DFT results

According to r²SCAN, KCO (I4/mmm) has a distance to the next valence band of 0.00 eV.

At the r2SCAN with spin–orbit coupling level, CuAl5Se8 (F-43m, no. 216) shows a r2SCAN gap with the coupling of 1.12 eV.

At the r²SCAN level, BaAu2Zn (Pnma, no. 62) shows an interband ε2 (0.5 eV) of 58, an interband ε2 (0.75 eV) of 37, an interband ε2 (1 eV) of 30, an interband ε2 (1.25 eV) of 22, an interband ε2 (1.5 eV) of 19 and an interband ε2 (2 eV) of 15.

According to r²SCAN, Sc2CoGa (Fm-3m, no. 225) has a permittivity at 633 nm (ε1) of 8.6 and a permittivity at 633 nm (ε2) of 21.

According to r²SCAN, BaCaZn (I4mm) has an interband ε2 (3 eV) of 4.3 and an interband ε2 (5 eV) of 3.4.

At the HSE06 level, CoPdBr4 (C2/c, no. 15) shows a calculated band gap of 2.30 eV.

According to r²SCAN, SrZn2 (P6_3/mmc, no. 194) has an elastic constant (C11) of 63.6 GPa, an elastic constant (C12) of 24.4 GPa, an elastic constant (C13) of 23.9 GPa, an elastic constant (C33) of 106 GPa and an elastic constant (C44) of 22.1 GPa.

According to r2SCAN+U+rVV10 shifted to the HSE06 gap, NiPuCl6 (C2/m, no. 12) has a calculated onset above band gap of 0.04 eV, an onset of direct absorption at 10 per μm of 3.30 eV, a direct absorption at 589 nm of 0.00 per μm and an efficiency of an ideal solar cell 0.5 μm thick by direct absorption of 9.4 %.